Computed values

oxygen vacancy near the Al2O3/Ge(001) interface, 0.6 Å deep in amorphous Al2O3, measured from interface 2, the lower (001) face of Ge, at a site with 1 Al and 2 Ge nearest neighbours; HSE (remark: one site in one model; a metastable level; includes a wider rearrangement of the stack; not converged with the cell's size; this method missed its lab check; includes rebonding); energy level above the valence band of germanium for a vertical change of charge state from -1 to -2 0.73 eV; reorganisation energy released in charge state -2 after vertical charge transition from -1 0.53 eV; total mass-weighted displacement, -1/-2 19.1 amu^½ Å